Simulation summary

r²SCAN predicts that brittle cleavage along a (0001) sheet of Ga solutes occupying Ru lattice sites in elemental ruthenium (P6₃/mmc) (3.95 Ga atoms/nm² (1 per 4 primitive surface cells), charge-neutral supercell, cleaved between atomic layers 2.13 Å apart) (remark: this method missed its lab check; r2SCAN probably overstates the clean faces' magnetism) has a change in relaxed cleavage energy per gallium atom (energy of segregation from the crystal to the cleaved surface, negative means embrittlement) of -1.34 eV and a relative shift of the relaxed separation work from the pure-crystal value of -14.8 %.